DFT results

crystal; case; functional; remark; quadrupole coupling C_Q of ¹⁷O [MHz]
non-crystalline InGaZnO4; "O atom (bonded to 2 In and 1 Zn; 3.34 Å from the defect) at an O vacancy (charge 0; the missing O was bonded to 2 In and 2 Zn; nearest metals In at 1.4 Å, Zn at 1.8 Å, In at 2.4 Å, Zn at 2.8 Å and In at 3.8 Å)"; HSE06 on r²SCAN geometries; "such values missed their lab check; a learned potential made the glass"; -2.39